DFT results

| formula | case | theory | remark | transition level above valence band of 4H-SiC (0/-1) [eV] |
|---|---|---|---|---|
| Si vacancy with added 2 H near the interface of SiO2 on the polar faces of 4H-SiC | distance from interface 1 0.7 Å, within 4H-SiC, (0001) Si-face in contact with SiO2 | DFT-HSE06 | one site in one model; a broken-symmetry spin state; this method missed its lab check | 1.27 |